When a free-standing (101) film of 6 cation layers cut from rutile (P42/mnm) TiO2 (2×1 cell, with 1 NH3 taken up on each face per 50 Å² cell) is calculated with r²SCAN on r²SCAN+rVV10 geometries (remark: not checked against measurements; these methods wrongly put other TiO2 phases below rutile), the ΔE vs. bulk rutile (P42/mnm) + free NH3 at 0 K is 208.2 meV per cation.